Calculated properties

Se substituting for P (next to 2 Al and 2 In) in InAl2P2Sb (Cm) (8.33% Se) was studied in DFT (r2SCAN), where its computed widest gap in the density of states around E$_{F}$ equals 1.398 eV and its computed gap between the highest occupied and lowest unoccupied levels equals 0.000 eV.